Compound	Space group	Case	Method	Remark	Result
RuCo6 intermetallic	R-3m	-	PBEsol+DMFT	-	largest long-lived d-shell local moment in the paramagnetic state 0.732 μB; largest equal-time local magnetic moment of any d shell 1.612 μB
BC8 Si	-	Na substitutional, 1-in-64 replacement	r2SCAN meta-GGA	doubtful	ΔE_sub 2.27 eV